DFT-r2SCAN run on Yb4Ru7Sb6 (space group Im-3m) finished: magnitude of the Yb spin magnetic moment with spin-orbit coupling = 0.35 Bohr magnetons, total spin moment M_spin with spin–orbit coupling (SOC) = 3.30 μB per formula unit
DFT-r2SCAN run on Ir2FeGa (space group Fm-3m) finished: magnitude of the Ir spin magnetic moment with spin-orbit coupling = 0.56 Bohr magnetons, magnitude of the Fe spin magnetic moment with spin-orbit coupling = 3.38 Bohr magnetons, total spin moment M_spin with spin–orbit coupling (SOC) = 4.49 μB per formula unit
DFT-r2SCAN run on Co2Sn3 (space group C2/c) finished: magnitude of the Co spin magnetic moment with spin-orbit coupling = 0.63 Bohr magnetons
DFT-r2SCAN run on MnGa2PuO8 (space group Cmmm) finished: magnitude of the Mn spin magnetic moment with spin-orbit coupling = 2.46 Bohr magnetons, magnitude of the Pu spin magnetic moment with spin-orbit coupling = 2.01 Bohr magnetons, total spin moment M_spin with spin–orbit coupling (SOC) = 4.90 μB per formula unit
r²SCAN+rVV10 run on NaUCl6 (space group C2/m) finished: magnitude of the U spin magnetic moment with spin-orbit coupling = 1.00 Bohr magnetons, total spin moment M_spin with spin–orbit coupling (SOC) = 0.93 μB per formula unit
DFT-r2SCAN run on CoPtBe2 (space group Fm-3m) finished: magnitude of the Co spin magnetic moment with spin-orbit coupling = 0.99 Bohr magnetons
r²SCAN+U+rVV10 run on NiTcI6 (space group P-31m) finished: magnitude of the Ni spin magnetic moment with spin-orbit coupling = 1.46 Bohr magnetons, magnitude of the Tc spin magnetic moment with spin-orbit coupling = 2.24 Bohr magnetons
r²SCAN+rVV10 run on CsTlCuCl6 (space group C2) finished: magnitude of the Cu spin magnetic moment with spin-orbit coupling = 0.58 Bohr magnetons, total spin moment M_spin with spin–orbit coupling (SOC) = 1.00 μB per formula unit
DFT-r2SCAN run on V3Fe2Pt3 (space group Immm) finished: magnitude of the Fe spin magnetic moment with spin-orbit coupling = 2.94 Bohr magnetons, total spin moment M_spin with spin–orbit coupling (SOC) = 3.79 μB per formula unit
r²SCAN+rVV10 run on Cs3LiPu2Se6 (space group C2/m) finished: magnitude of the Pu spin magnetic moment with spin-orbit coupling = 3.99 Bohr magnetons, total spin moment M_spin with spin–orbit coupling (SOC) = 7.75 μB per formula unit
DFT-r2SCAN run on PuPt2In7 (space group I4/mmm) finished: magnitude of the Pu spin magnetic moment with spin-orbit coupling = 5.06 Bohr magnetons
r²SCAN+rVV10 run on Ag3ReBr2Cl6 (space group C2/m) finished: magnitude of the Re spin magnetic moment with spin-orbit coupling = 1.42 Bohr magnetons, total spin moment M_spin with spin–orbit coupling (SOC) = 1.94 μB per formula unit